| formula | case | functional | remark | result |
|---|---|---|---|---|
| amorphous In-Ga-Zn-O (In:Ga:Zn = 3:2:1) | O atom (bonded to 2 In and 1 Ga at 1.85 to 2.12 Å), quenched sample no. 1, free of defects | r2SCAN with semicore states | such values missed their lab check; a learned potential made the glass | nuclear quadrupole coupling constant C_Q of ¹⁷O 5.25 MHz |
| amorphous Ga2O3 (a-Ga2O3) | O atom (bonded to 4 Ga at 1.93 to 2.06 Å), quenched sample no. 4, free of defects | LAK on r2SCAN geometries | such values missed their lab check; a learned potential made the glass; the sign means little, as η is near 1 | nuclear quadrupole coupling constant C_Q of ¹⁷O -1.81 MHz |
| amorphous In-Ga-Zn-O (In:Ga:Zn = 2:1:1) | O atom (bonded to 3 In and 1 Ga at 1.92 to 2.27 Å), quenched sample no. 5, free of defects | r2SCAN with semicore states | such values missed their lab check; a learned potential made the glass | nuclear quadrupole coupling constant C_Q of ¹⁷O 3.68 MHz |
| amorphous InGaZnO4 (a-InGaZnO4) | O atom (bonded to 1 In and 2 Ga; 3.45 Å from the defect) at an O vacancy (charge 0; the missing O was bonded to 3 In and 1 Zn; nearest metals Zn at 1.6 Å, In at 2.0 Å, In at 2.3 Å, In at 2.5 Å and Zn at 3.0 Å) | r2SCAN | such values missed their lab check; a learned potential made the glass | nuclear quadrupole coupling constant C_Q of ¹⁷O 4.42 MHz; ηQ 0.51 |
| amorphous In-Ga-Zn-O (In:Ga:Zn = 1:3:2) | O atom (bonded to 1 In and 2 Ga; 2.99 Å from the defect) at interstitial H (charge -1; as H on metal; nearest metals Zn at 1.8 Å, In at 1.9 Å, Ga at 2.7 Å, In at 3.2 Å and Ga at 3.2 Å) | HSE06 on r2SCAN geometries | such values missed their lab check; a learned potential made the glass; usually not the lowest form at this charge | nuclear quadrupole coupling constant C_Q of ¹⁷O 5.65 MHz |
| amorphous In-Zn oxide (In:Zn = 1:1) | O atom (bonded to 3 In and 1 Zn; to 4 In without the defect; 3.74 Å from the defect) at interstitial H (charge -1; as a hydroxyl; nearest metals In at 2.6 Å, In at 2.7 Å, In at 2.7 Å, Zn at 2.9 Å and Zn at 3.1 Å) | r2SCAN | such values missed their lab check; a learned potential made the glass; metals trap two of the electrons, and in HSE06 such forms are almost never as stable as charge +1; includes a lasting rearrangement of the glass | nuclear quadrupole coupling constant C_Q of ¹⁷O 2.98 MHz; ηQ 0.43 |
| amorphous InZnO_x (In/Zn = 2/1) | O atom (bonded to 2 In and 1 Zn at 1.90 to 2.12 Å), quenched sample no. 2, free of defects | LAK on r2SCAN geometries | such values missed their lab check; a learned potential made the glass | nuclear quadrupole coupling constant C_Q of ¹⁷O 2.36 MHz |
| amorphous Ga-Zn oxide (Ga:Zn = 1:5) | O atom (bonded to 4 Zn; 3.02 Å from the defect) at interstitial H (charge -1; as H on metal; nearest metals Zn at 1.6 Å, Zn at 1.7 Å, Zn at 2.2 Å, Zn at 2.8 Å and Zn at 3.2 Å) | HSE06 on r2SCAN geometries | such values missed their lab check; a learned potential made the glass; usually not the lowest form at this charge; includes a lasting rearrangement of the glass | nuclear quadrupole coupling constant C_Q of ¹⁷O 4.09 MHz |